First-principles data

Q: What does MS2 give for Mg2BeZn2Te5 (I-4m2) (-1.6% uniaxial strain along [110])?
A: The theoretical bandgap energy is 2.18 eV.

Q: What does r²SCAN give for Li₃SbTe₄ (Cmmm)?
A: The volume is 25.7 A^3/atom.

Task: estimate the revPBE0 result for C₁₃H₁₂Cl₂N₂OZn (P1̄) (pressure: 2 GPa).
Answer: theoretical bandgap energy 3.73 eV

Q: What does EV93 give for carbon dioxide phase III (pressure: 0.5 GPa)?
A: The theoretical smallest valence-to-conduction band gap at the same k-point is 7.508 eV.

Q: What does r²SCAN give for intermetallic VAu (P4/mmm) (uniaxial strain ε = +1.5% along [001])?
A: The volume is 15.2 A^3/atom.

Q: What does HSE06+D3 give for C7H5P (Pc)?
A: The theoretical smallest valence-to-conduction band gap at the same k-point is 4.170 eV.

Q: What does r²SCAN give for titanium platinum nickel germanide (Ti₅Pt₄NiGe₅) (R3m) (pressure: 1.5 GPa)?
A: The lattice parameter along the a axis is 4.152 Å, the c is 50.90 Å, the D_calc is 9.450 g/cm³, the mean nearest-neighbour distance is 2.516 Å, the shortest Ni nearest-neighbour distance is 2.399 Å and the distance from Ni to its farthest first-shell neighbor is 2.511 Å.

Task: estimate the HSE result for Hg₅Se₃Te₂ (Imm2) (pressure: 1 GPa).
Answer: theoretical bandgap energy 0.00 eV